DFT results

We ran r2SCAN on K$_3$VO(CO$_3$)(O$_2$)$_2$ (space group Cm, No. 8) (remark: signs depend on the cell's orientation) and found that its lattice-mediated part of the Pockels coefficient r$_{51}$ is -1.71 pm/V, its lattice-mediated part of the Pockels coefficient r$_{11}$ is -0.96 pm/V, its lattice-mediated part of the Pockels coefficient r$_{31}$ is -1.00 pm/V, its lattice-mediated part of the Pockels coefficient r$_{13}$ is -0.71 pm/V, its lattice-mediated part of the Pockels coefficient r$_{42}$ is -1.12 pm/V and its lattice-mediated part of the Pockels coefficient r$_{23}$ is -1.08 pm/V.